rev-vdW-DF2 run on CH2(ads) → CH(ads) + H(ads) on Al-terminated Al3Ta(110) (remark: not checked against measurements) finished: reaction energy (each species adsorbed separately) = 0.64 eV
optB88-vdW//r²SCAN+rVV10 run on amorphous SiO2 with 4.1 OH per nm², reaction [C4H10O3P]* + Ru(dmbd)(CO)3 → [C4H10O3P]Ru(dmbd)(CO)2* + CO (Ru(dmbd)(CO)3 = tricarbonyl(2,3-dimethylbutadiene)ruthenium) at a full inhibitor layer of butylphosphonic acid (bound by BuPO3H2 + OH* → PC4H10O3* + H2O; 3.4 per nm²), 1.45 nm² cell (remark: not checked against measurements; one patch of a glass that a learned potential made; the slab has a lower form) finished: reaction energy (from the separated reactants to the adsorbed products) = 0.32 eV, reaction energy (from the separated reactants to the separated products) = 0.53 eV
r²SCAN+rVV10//rev-vdW-DF2 run on WCl6* + H* -> WCl5* + HCl* step on the Si-terminated tetragonal WSi2(112) slab (remark: this method puts whole depositions too far uphill) finished: reaction energy (each species adsorbed separately) = 0.42 eV
rev-vdW-DF2 run on reaction AlH(iPr-amd)* → AlH* + iPr-amd* on Al/Ni-terminated NiAl(110), iPr-amd: N,N'-diisopropylacetamidinate (remark: this method puts whole depositions too far uphill) finished: reaction energy (each species adsorbed separately) = 0.90 eV
HSE06-D3(BJ)//r²SCAN+rVV10 run on amorphous HfO2 with 6.7 OH per nm², reaction [C4H9S]* + Ru(EtCp)2 → EtCp* + [C4H9S]Ru(EtCp) (Ru(EtCp)2 = bis(ethylcyclopentadienyl)ruthenium) at a full inhibitor layer of butanethiol (bound by BuSH + OH* → C4H9S* + H2O; 3.3 per nm²), less one molecule per cell,, 1.19 nm² cell (remark: not checked against measurements; one patch of a glass that a learned potential made; the separated products may be too high) finished: reaction energy (from the separated reactants to the separated products) = 3.12 eV
r²SCAN+rVV10//rev-vdW-DF2 run on the reaction Ni(CH2CHCH2)(Cp)* → Ni(CH2CHCH2)* + (Cp)* on Ni/Si-terminated NiSi(010) (axes b < a < c) (remark: this method puts whole depositions too far uphill) finished: reaction energy (each species adsorbed separately) = -2.56 eV
r²SCAN+rVV10//rev-vdW-DF2 run on the reaction cyclo[CCCH2CHCCCHCH]* → cyclo[CCCHCHCCCHCH]* + H* on Al/Ir-terminated IrAl(110) (remark: not checked against measurements) finished: reaction energy (each species adsorbed separately) = -0.15 eV
optB88-vdW//rev-vdW-DF2 run on reaction MoH2(EtCp)2* → MoH2(EtCp)* + (EtCp)* on Mo(110) (remark: this method puts whole depositions too far uphill) finished: reaction energy (each species adsorbed separately) = -0.46 eV
r²SCAN+rVV10 run on amorphous SiOC (9 at.% C, no H, modeled as Si42C10O64), reaction Si-C + H2 → Si-H + H-C of one molecule with one Si-C bond, at one 1.98 Å bond picked for a low transition state and for a low product, with the attacked Si bonded to 3 O and 1 C, and the leaving C to 4 Si at angles of 108°, 108° and 120° to the bond (remark: this method missed its lab check on reaction energies; the glass is a bond-switching model) finished: reaction energy (from the free gas and the empty glass, negative if favourable) = -1.30 eV
rev-vdW-DF2 on r²SCAN+rVV10 geometries run on amorphous SiOCN with 11 at.% H (Si40O40N18C10H14 model), reaction Si-O + H2 → Si-H + H-O of one molecule with one Si-O bond, at one 1.66 Å bond picked for a low product, with the attacked Si bonded to 2 O, 1 N and 1 C, and the leaving O to 2 Si at an angle of 172° to the bond (remark: the same calculation in r2SCAN+rVV10 missed its lab check on reaction energies; the glass is a bond-switching model) finished: reaction energy (from the free gas and the empty glass, negative if favourable) = 0.19 eV
HSE06-D3(BJ)//r²SCAN+rVV10 run on AlN(0001) with 75% of the surface Al atoms bearing NH2 and 25% bearing NH3, reaction N-H* + Hf(MeCp)2Me(OMe) → N-Hf(MeCp)2Me* + MeOH (with that N pulled off the surface, so that the unit has no bond to the surface; Hf(MeCp)2Me(OMe) = methoxo(methyl)bis(methylcyclopentadienyl)hafnium), supercell area of 1.00 nm² (remark: not checked against measurements; a product has no bond to the surface, and might desorb; the polar slab has an unscreened field) finished: reaction energy (from the separated reactants to the adsorbed products) = 1.17 eV, reaction energy (from the separated reactants to the separated products) = 1.64 eV, desorption energy of the gaseous product = 0.47 eV
RPBE//rev-vdW-DF2 run on the reaction CH3NCCH2* → CH3N* + CH2C* on Al/Sc-terminated Al3Sc(111) (remark: not checked against measurements) finished: reaction energy (each species adsorbed separately) = -0.49 eV
rev-vdW-DF2 run on Si3H8(a) → SiH3SiH2(a) + SiH3(a), CoSi(100), Co/Si termination (remark: not checked against measurements; an adsorbate has partly split) finished: reaction energy (each species adsorbed separately) = -0.33 eV
ωB97M-V//r²SCAN+rVV10 run on amorphous Ta2O5 with 4.7 OH/nm², reaction Hf(NMe2)4 → HfC8H24N4(H2)* (in which the surface's O-H bond parts, with what it took from the surface in brackets; Hf(NMe2)4 = tetrakis(dimethylamido)hafnium), supercell area of 1.27 nm² (remark: not checked against measurements; one patch of a glass that a learned potential made; the slab has a lower form) finished: reaction energy (from the separated reactants to the adsorbed products) = -3.23 eV
optB88-vdW//rev-vdW-DF2 run on surface reaction CH3C(C)CH2_ads → CH3C(C)CH_ads + H_ads on CoAl(110), Al/Co termination (remark: not checked against measurements) finished: reaction energy (each species adsorbed separately) = -0.03 eV
RPBE//rev-vdW-DF2 run on reaction TiCpCl3* → TiCpCl2* + Cl* on Al-terminated γ-TiAl(110) (remark: this method puts whole depositions too far uphill; may include the slab's own magnetism) finished: reaction energy (each species adsorbed separately) = -0.37 eV
optB88-vdW//rev-vdW-DF2 run on the reaction Ta(N(CH3)2)2(NH2)* → Ta(HN(CH3)2)(N(CH3)2)(NH)* on N-terminated ε-TaN(10-11) (remark: this method puts whole depositions too far uphill) finished: reaction energy (each species adsorbed separately) = -0.14 eV
optB88-vdW//rev-vdW-DF2 run on dissociation of Mo(NH3)Br2* into MoBr2* and NH3* on Mo/N-terminated β-Mo2N(001) (remark: this method puts whole depositions too far uphill; the program warned about an electronic state) finished: reaction energy (each species adsorbed separately) = -0.02 eV
r²SCAN+rVV10//rev-vdW-DF2 run on the reaction C2* → 2 C* on Si-terminated C54-TiSi2(111) (remark: not checked against measurements; the surface itself rearranges) finished: reaction energy (each species adsorbed separately) = -0.58 eV
optB88-vdW//rev-vdW-DF2 run on reaction of adsorbed NH3 with adsorbed O to give adsorbed NH2 and adsorbed OH on Ru(0001) pre-covered with 11.8 O atoms per nm², A = 1.02 nm² (remark: not checked against measurements) finished: reaction energy (each species adsorbed separately) = 0.93 eV
RPBE//rev-vdW-DF2 run on SiH2F2* dissociation to SiH2F* and F* on Mo/Si-terminated t-MoSi2(110) (remark: not checked against measurements) finished: reaction energy (each species adsorbed separately) = 0.38 eV
r²SCAN+rVV10//rev-vdW-DF2 run on decomposition of adsorbed CH2CCH to adsorbed CH2C and adsorbed CH on the Cu(111) surface (remark: not checked against measurements) finished: reaction energy (each species adsorbed separately) = 1.34 eV
r²SCAN+rVV10//rev-vdW-DF2 run on the reaction C2* → 2 C* on Al-terminated RuAl(100) (remark: not checked against measurements) finished: reaction energy (each species adsorbed separately) = 1.49 eV
r²SCAN+rVV10//rev-vdW-DF2 run on dissociation of SiHN(C(CH3)(NCH3))(CH3)* into Me-amd* and SiH* on Ir(111), Me-amd: N,N'-dimethylacetamidinate (remark: not checked against measurements) finished: reaction energy (each species adsorbed separately) = -0.31 eV
optB88-vdW//rev-vdW-DF2 run on the reaction C2H2* → 2 CH* on Rh(111) precovered with 11.9 O per nm², 1.01 nm² cell (remark: not checked against measurements; the layer rearranges into a higher form than its reference, and a lower one may exist) finished: reaction energy (each species adsorbed separately) = 0.09 eV
RPBE//rev-vdW-DF2 run on *AlH3Cl + *TiCl3 → *TiHCl3 + *AlH2Cl on Al-terminated Al3Ti(110) (remark: this method puts whole depositions too far uphill) finished: reaction energy (each species adsorbed separately) = -0.51 eV
rev-vdW-DF2 run on reaction SiH3* → SiH2* + H* on Ru/Si-terminated CsCl-type RuSi(110) (remark: not checked against measurements) finished: reaction energy (each species adsorbed separately) = 0.30 eV
r²SCAN+rVV10//rev-vdW-DF2 run on Ir(C2H4)* → Ir* + C2H4* on the Si-terminated IrSi(011) surface (b < a < c) (remark: this method puts whole depositions too far uphill) finished: reaction energy (each species adsorbed separately) = 0.64 eV
rev-vdW-DF2//r²SCAN+rVV10 run on bare amorphous Al2O3, reaction [C4H12NSi]* + MoCl5 → Cl* + [C4H12NSi]MoCl4* at a full inhibitor layer of (dimethylamino)trimethylsilane (bound by SiMe3(NMe2) → SiC4H12N* + CH3*; 0.9 per nm²), 1.11 nm² cell (remark: not checked against measurements; in the adsorbed product the ligand only bridges to the surface; one patch of a glass that a learned potential made) finished: reaction energy (from the separated reactants to the adsorbed products) = -0.20 eV
r²SCAN+rVV10 run on hydroxylated m-ZrO2(-111) surface (4.5 bridging OH/nm²), reaction RuCp2 → Ru(C5H5)* + C5H5* (RuCp2 = bis(cyclopentadienyl)ruthenium), supercell area of 1.33 nm² (remark: not checked against measurements) finished: reaction energy (from the separated reactants to the adsorbed products, with the surface annealed) = 0.45 eV
r²SCAN+rVV10//rev-vdW-DF2 run on elementary step *CH3N → *CH3 + *N on the Hf/N-terminated (100) facet of HfN (remark: not checked against measurements; the program warned about an electronic state) finished: reaction energy (each species adsorbed separately) = 0.21 eV
rev-vdW-DF2 run on dissociation of adsorbed CH2CNCH2 into adsorbed CH2CN and CH2 on the Si-terminated NiSi2(111) surface (remark: not checked against measurements) finished: reaction energy (each species adsorbed separately) = 0.07 eV